Formula, Space group, Case, Functional, Defect formation enthalpy ΔHf [eV]
Pd₂AuTe₆, "P3̄1m, no. 162", "neutral H interstitial (Hᵢ), 27-atom cell, μi = μi(pure element)", PET-OMAD-S (machine-learned potential), 0.71